| formula | case | functional | remark | ⁷⁵As nuclear quadrupole coupling constant [MHz] | Voronoi spin population of the atom [electrons] |
|---|---|---|---|---|---|
| zinc-blende gallium arsenide | vacancy–vacancy defect pair (V(As)–V(Ga)), charge -1, spin 1/2, about Cs symmetry, nucleus: As with 4 Ga at 2.45 to 2.47 Å, 2.47 Å from the atom with the most spin | PBEsol on HSE06 geometries | this charge is never the stable one | -18.5 | 0.050 |